Simulation summary

one-shot HSE06 on r2SCAN+rVV10 orbitals and geometries run on a free-standing (101) film of 6 cation layers cut from anatase (I41/amd) TiO2, 2×1 cell, bare (remark: this method missed its lab check; the k-mesh can miss a band edge) finished: ionization energy (IE) from the bulk VBM to the mean vacuum level of the two faces = 8.45 eV
B3LYP-D4/C-PCM run on the aqueous oxidation of the Ge-H bond of GeH(GeH3)2-H (a cluster model of germanium) by H2O2 with H3O⁺, 3 further explicit waters, etchant at 1 mol/L, its parts already together, one-step oxidation (remark: this method missed its lab check; ωB97M-V's barriers for Ge and SiGe are far above those from measured etch rates) finished: Gibbs energy change at 25 °C on going from the structure at the foot of the ωB97M-V barrier to the one at its top = 96.6 kJ/mol
transition-state theory on r2SCAN+rVV10 run on glassy AlN, one He atom, at one cell's bottleneck, in a ring of 4 Al and 4 N atoms, centred 1.26 Å from the nearest atom of the undisturbed glass, closest contact He to Al 2.00 Å (remark: not checked against measurements; a learned potential made the glass; bonds of the glass change; uncertain by an order of magnitude or more; a real film may be far more permeable) finished: log10 P at 25 °C for that cell (dilute-gas permeability P in mol/(m·s·Pa)) = -59.6, log10 P at 200 °C for that cell (dilute-gas permeability P in mol/(m·s·Pa)) = -42.5, log10 P at 400 °C for that cell (dilute-gas permeability P in mol/(m·s·Pa)) = -33.9
transition-state theory on r2SCAN+rVV10 run on bare Mo(110), reaction [C4H10O3P]* + Mo(cht)(CO)3 → [C4H10O3P]Mo(cht)(CO)2* + CO (Mo(cht)(CO)3 = tricarbonyl(cycloheptatriene)molybdenum) at a full inhibitor layer of butylphosphonic acid (bound by BuPO3H2 → PC4H10O3* + ½ H2; 5.9 per nm²), less one molecule per cell,, 1.54 nm² cell, gas at 10 Pa (remark: not checked against measurements; a structure isn't fully relaxed; from a constrained structure, not a true saddle; the final products' energy is unknown; the reference layer relaxed to a lower form; with estimated vibrations) finished: log10 of the site-normalised net rate (s⁻¹) at 150 °C, parallel reactions not considered = -55.3, log10 of the site-normalised net rate (s⁻¹) at 250 °C, parallel reactions not considered = -45.6, log10 of the site-normalised net rate (s⁻¹) at 350 °C, parallel reactions not considered = -38.9
RPBE run on isolated Mo(ads) at step B (triangular microfacet) of Ir(111) finished: energy at the lower step edge relative to the terrace = -0.724 eV
HSE06 on r2SCAN+rVV10 geometries run on 180° domain wall on the (21-30) plane in wurtzite InN, an IDB* with a kink every 2½ cells, whose step moves those kinks, at +2% biaxial strain across the polar axis (remark: not checked against measurements) finished: domain wall formation energy per unit area = 204 mJ/m², energy barrier for domain-wall motion by one step, per unit area = 109.9 mJ/m²
r2SCAN+rVV10 run on bare copper(111), reaction C5HF6O2* + H2 → Hhfac + H* at a full inhibitor layer of hexafluoroacetylacetone (enol) (bound by Hhfac → C5HO2F6* + ½ H2; 2.7 per nm²), 1.48 nm² cell (remark: this method missed its lab check on layers' densities and losses; a lower path may exist) finished: transition-state level, with the zero of energy at the separated reactants = 0.58 eV, max ΔE‡ from a minimum on the path = 0.53 eV
ωB97M-V//ωB97X-D3(BJ) run on dissociative electron ionisation of an isolated RuH(CO) molecule into RuH⁺, neutral CO and 2 outgoing electrons (remark: not checked against measurements; a ground state's spin is unsure) finished: reaction threshold energy from thermochemistry at 0 K = 10.19 eV
r2SCAN with a full core hole run on reduced-density amorphous InGaZnO4 (ρ = 5.53 g cm⁻³), O atom (neighbours Ga at 1.83 Å (which has 4 O), Ga at 1.92 Å (4 O), In at 2.06 Å (5 O); 1.38 Å from the defect) at an O vacancy (charge +2; the missing O was bonded to 1 In, 2 Ga and 1 Zn; nearest metals Ga at 2.1 Å, Ga at 2.2 Å, In at 2.5 Å, Zn at 2.8 Å and Ga at 3.7 Å), 1 eV broadening, energy scale calibrated to ZnO's measured peak (remark: such values missed their lab check; a learned potential made the glass) finished: photon energy at which the O K-edge absorption cross section first reaches 0.25 Mb = 532.26 eV, E_centroid (O K-edge XAS, 528–548 eV) = 539.15 eV, O K-edge XANES peak energy (peak 1 of 5) = 533.9 eV, position of the 2nd of 5 oxygen K-edge absorption peaks = 536.7 eV, position of the 3rd of 5 oxygen K-edge X-ray absorption peaks = 538.6 eV, 4th peak energy in O K-XANES (of 5 peaks) = 544.1 eV
HSE06 on r2SCAN geometries run on amorphous Ga-Zn mixed oxide with a molar Ga-to-Zn ratio of 2:1, Ga atom (bonded to 5 O; 3.54 Å from the defect) at an O vacancy holding one H (charge -1; as H on metal; the missing O was bonded to 2 Ga and 1 Zn; nearest metals Ga at 1.3 Å, Ga at 2.0 Å, Zn at 2.1 Å, Ga at 3.1 Å and Ga at 3.3 Å) (remark: such values missed their lab check; a learned potential made the glass; metals trap two of the electrons, and in HSE06 such forms are almost never as stable as charge +1) finished: quadrupole interaction constant C_Q of the ⁷¹Ga nucleus = -6.5 MHz
HSE06 on r2SCAN geometries run on amorphous In-Ga-Zn oxide (In:Ga:Zn = 1:2:1), Zn atom (bonded to 4 O; 2.75 Å from the defect) at an O vacancy (charge 0; the missing O was bonded to 3 Ga; nearest metals Ga at 1.6 Å, Ga at 1.8 Å, Ga at 2.4 Å, Zn at 2.7 Å and Ga at 3.5 Å) (remark: such values missed their lab check; a learned potential made the glass) finished: ⁶⁷Zn NMR quadrupolar coupling parameter C_Q = 33.0 MHz
r2SCAN with HSE06 band edges run on monoclinic HZO [#4], F at an interstitial site (F_i), an ordered alloy (remark: a lower state may be missing; the guest may have taken a host atom's site; the carriers may be the host's own; a charge may not be stable; the host's gap may be too narrow; the carriers probably lie mostly on the host's atoms) finished: (2+/+) CTL above the VBM = 0.60 eV, (2+/+) CTL below the CBM = 5.11 eV
r2SCAN + harmonic transition-state theory run on a Si dangling bond (backed by three Si) near the interface of Si2N2O on Si(001), 1.0 Å into the Si from interface 2, total charge 0, reaction: Si• + H2 → Si-H + H (remark: one path at one site in one model; the released atom ends up bonded, not free; an end point may not be fully relaxed; the path dips below its end; only H's modes are counted; no tunnelling; the same calculation in HSE06 missed its lab check) finished: reverse H/D kinetic isotope effect at 125 °C = 2.6, reverse H/D kinetic isotope effect at 400 °C = 1.8
r2SCAN on HSE06 geometries run on zinc-blende SiGe [#216], Cu on the Si site (CuSi), an ordered alloy, charge 0, spin 1/2, about Cs symmetry, nucleus: Si with 4 Ge at 2.40 Å, 6.07 Å from the atom with the most spin (remark: not the lowest state that a search found; not HSE06's ground state; probably depends on the cell's size; a mean over unlike nuclei or directions; sensitive to the k-mesh; the isotropic part lacks core polarization) finished: ²⁹Si Fermi contact term = -7.83 MHz, anisotropic part b of the silicon-29 hyperfine interaction (where A∥ = a + 2b) = -2.05 MHz
hybrid DFT (HSE06) run on diamond (carbon), substitutional Se impurity (SeC) finished: nearest-neighbour distance dNN of Se (neighbour: C), charge +2 = 1.77 angstrom, displacement of Se from the lattice site in charge state +2 = 0.00 angstrom, nearest-neighbour distance dNN of Se (neighbour: C), charge +1 = 1.78 angstrom, displacement of Se from the lattice site in charge state +1 = 0.12 angstrom, nearest-neighbour distance dNN of Se (neighbour: C), charge 0 = 1.81 angstrom, displacement of Se from the lattice site in charge state 0 = 0.22 angstrom
RPBE + Boltzmann transport run on L10 TiGa (remark: the same calculation in r2SCAN missed its lab check) finished: a-axis electron mean free path at 295 K, ρλ/ρph = 6.37 nm, EMFP at 295 K, ∥ c (ρλ product / phonon-limited resistivity) = 4.08 nm, electron mean free path along [100], weighted by contribution to the current, at 295 K = 6.72 nm, current-weighted electron MFP along c at 295 K = 5.47 nm
ωB97M-V//ωB97X-D3(BJ) run on gaseous SiHNH (remark: not checked against measurements) finished: adiabatic ionization energy (rearranged cation) = 5.77 eV
a collision-limit estimate on PBE0-D3(BJ) with Lindemann falloff run on the gas-phase reaction Ru(dmbd)(CO)3 → Ru(dmbd)(CO)2 + CO, dmbd: 2,3-dimethylbutadiene (remark: not checked against measurements) finished: lg(k_upper / s⁻¹) at 300 °C, 100 Pa of N2 = 2.1
r2SCAN + transition-state theory with r2SCAN vibrations run on tetragonal Al3 Ru2 [#139], stoichiometric crystal (remark: this method missed its lab check on diffusion in compounds; a lower path may exist; uses lower magnetic states in which it wasn't relaxed) finished: Ea(Al, ∥ c, 300 °C) for net transport, non-tracer = 4.43 eV, log₁₀(Dc / cm² s⁻¹) for net Al transport at 100 °C (non-tracer) = -60.2, log₁₀(Dc / cm² s⁻¹) for net Al transport at 300 °C (non-tracer) = -39.3, log₁₀(Dc / cm² s⁻¹) for net Al transport at 400 °C (non-tracer) = -33.5, c-axis diffusion prefactor D0 for net mass transport of Al (non-tracer) = 0.5 cm²/s, activation volume ΔV* of the net-transport diffusion coefficient of Al along c (not the tracer coefficient) = 1.12 atomic volumes
r2SCAN-D4//ωB97X-D3(BJ) run on gas-phase ion-pair formation e⁻ + RhCp(C2Me2) → Rh(C2Me2)⁺ + Cp⁻ + e⁻, C2Me2: 2-butyne (remark: not checked against measurements; a ground state's spin is unsure) finished: reaction threshold energy from thermochemistry at 0 K = 9.31 eV
r2SCAN-D4/SMD//B3LYP-D4 with 12 explicit outer waters run on the aqueous equilibrium [Bi(H2O)8]³⁺ + C2H6O7P2²⁻ ⇌ [Bi(C2H6O7P2)(H2O)6]⁺ + 2 H2O, ligand, in any protonation state: 1-hydroxyethane-1,1-diphosphonate (remark: the same calculation in ωB97M-V/SMD missed its lab check; the method's mean absolute error on like measurements is 1.9 log units) finished: log10 of the complex formation constant at 25 °C = 8.6
ωB97M-V//ωB97X-D3(BJ) run on I-loss channel forming GeHI2⁻ in DEA to gaseous GeHI3 (remark: not checked against measurements) finished: reaction threshold energy from thermochemistry at 0 K = -0.84 eV
PBEsol ΔSCF on r2SCAN+rVV10 geometries run on clean (100) facet of the cubic polymorph of TaN (distorted structure), C atom (in C3H10NSi; bonded to 3 H and Si; one of 2 alike) of reacted SiMe3(NHSiMe3) (split into C3H10NSi (on Ta) and C3H9Si (on Ta)), coverage 0.65 per nm² (remark: not checked against measurements; the thin slab distorts; the surface is metastable, as it has a lower form; the slab is probably too thin, so it may be 0.4 eV off; other products may be lower; the hole is probably overscreened in this small cell; a charge-transfer final state, so the main line may lie higher) finished: core-level C 1s binding-energy shift (relative to C bonded to 3 H and Si in gaseous SiMe3(NHSiMe3), after adding the adsorbate-free surface's work function) = -1.06 eV
B2GP-PLYP-D3(BJ)//ωB97X-D3(BJ) run on gas-phase ion-pair dissociation e⁻ + TeO2Cl → TeO2⁺ + Cl⁻ + e⁻ (remark: not checked against measurements) finished: reaction threshold energy from thermochemistry at 0 K = 8.24 eV
DFT (r2SCAN) run on MgNi2P [Pnma], r2SCAN structure, axes c < b < a finished: product of bulk resistivity and electron mean free path for current along a, with constant mean free path = 40.0 ×10⁻¹⁶ Ω m², ρ₀λ product along b (constant mean free path approximation) = 22.0 ×10⁻¹⁶ Ω m², ρ₀λ product along c (constant mean free path approximation) = 19.4 ×10⁻¹⁶ Ω m², ρ×λ figure of merit (constant mean free path, from the isotropic average of the conductivity tensor) = 24.6 ×10⁻¹⁶ Ω m²
DFT (r2SCAN) run on c-silicon, B at an interstitial site (B_i), net spin 0 μB at charge +1 and 1 μB at charge 0 (remark: one charge is never the lowest (negative U); such energies were too low in their lab check) finished: E_opt (vertical), electron photoionization to the conduction band from charge 0 = 0.72 eV, vertical transition energy for radiative hole capture, initial charge state 0 = 0.05 eV
scalar-relativistic r2SCAN run on free pair of neutral manganese and lead atoms, lowest electronic state found, relative to the separate atoms (remark: not checked against measurements) finished: interatomic potential energy U(r) at r = 0.8 Å = 471.2 eV, interatomic potential energy U(r) at r = 0.9 Å = 294.8 eV
CCSD(T)//ωB97X-D3(BJ) run on gas-phase oxygen atom transfer (OAT) reaction of MoO3 with CO forming MoO2 and CO2 (remark: the same calculation in ωB97M-V missed its lab check on transition metals' reaction enthalpies) finished: enthalpy of reaction at 298 K = 53.6 kJ/mol
ωB97M-V/SMD//B3LYP-D4 with no outer waters and a literature proton hydration energy run on conversion of [MoO2(O2)(H2O)2] to [MoO2(O2)(OH)]⁻ in water by H⁺ dissociation coupled with H2O elimination, ligand, in any protonation state: peroxide (remark: this method missed its lab check; the method's mean absolute error on like measurements is 4.1 log units) finished: dissociation constant (pKa, 25 °C) = -6.0, standard Gibbs free energy of reaction at 25 °C = -34.4 kJ/mol
LAK on r2SCAN geometries run on a-In–Ga–Zn–O with cation ratio In:Ga:Zn = 2:2:1, Ga atom (bonded to 4 O at 1.81 to 1.88 Å) (the lower in coupling of 2 such), defect-free, quenched sample 6 (remark: such values missed their lab check; a learned potential made the glass) finished: quadrupole interaction constant C_Q of the ⁷¹Ga nucleus = -16.7 MHz
LC-ωPBE run on Si dangling-bond defect of the Si_2O≡Si type near the interface of HfO2 on Si(001), 0.4 Å into the Si from interface 1, the upper (001) face of Si against HfO2, total charge 0, reaction: Si• + H2O → Si-OH + H (remark: one path at one site in one model; the released atom ends up bonded, not free; an end point may not be fully relaxed; the path dips below its start; not checked against measurements) finished: reaction energy = -0.06 eV
HISS run on an O vacancy with added 2 F near the interface of amorphous Al2O3 on amorphous InGaZn4O7, 1.9 Å into the amorphous Al2O3 from interface 1 (remark: one site in one model; shallow levels aren't counted) finished: thermodynamically stable charge state with EF at the valence band maximum of amorphous InGaZn4O7 = 2 e, stable charge state with the Fermi level at the conduction band minimum of a-InGaZn4O7 = 0.00 e